First-principles data

With r2SCAN+rVV10, we obtain for Mn2CrSbO6 (R3) a density of 5.66 g/cm³, an E_compound − E_competing phases of 38 meV atom⁻¹ and an E_coh of 5.07 eV per atom.

Calculations on Pb₂InI₅ (I4/mcm) with r2SCAN+rVV10 yield a density of 6.53 g/cm³, an E_compound − E_competing phases of 16 meV atom⁻¹ and an E_coh of 2.68 eV per atom.